At the MACE-MPA-0 (machine-learned potential) level, hexagonal close-packed Mo shows a lowest optical phonon at the zone centre (negative if imaginary) of -64.85 cm⁻¹.